DFT results

- wurtzite gallium nitride, interstitial Ga, charge +2, spin 1/2, about C3v symmetry: DD-PBE0 on HSE06 geometries total spin population on the Ga atoms 0.46 electrons, total spin population on the N atoms 0.54 electrons